Formula & Space group & Case & Theory & Result \\
\hline
Fe$_{13}$Ge$_{3}$ & Pm-3m & scandium on the iron site (site 1 of 4), site fraction 1/26 & rMS-RPBEl & density of states N(E) averaged over approximately E$_{F}$ ± 0.4 eV 0.737 states/eV per atom; spin polarization around the Fermi energy -33.24 %; total spin moment per cell 58.87 Bohr magnetons; largest local magnetic moment (spin contribution) 2.700 Bohr magnetons \\
TiMn$_{3}$Co$_{4}$ & Im-3m & - & GGA-PBEsol & density of states N(E) averaged over approximately E$_{F}$ ± 0.4 eV 0.638 states/eV per atom; spin polarization around the Fermi energy 58.26 %; largest local magnetic moment (spin contribution) 2.759 Bohr magnetons; formation energy referenced to the Pm-3m phases of TiCo and MnCo -55.83 meV atom⁻¹ \\
Mg$_{4}$LaCu & P-62m & neutral magnesium on the lanthanum site, 54-atom supercell & r2SCAN+SOC & density of states N(E) averaged over approximately E$_{F}$ ± 0.4 eV 0.576 states/eV per atom \\
Ca$_{3}$Cu$_{7}$Zn$_{2}$ & C2/m & - & HSE & density of states N(E) averaged over approximately E$_{F}$ ± 0.4 eV 0.381 states/eV per atom \\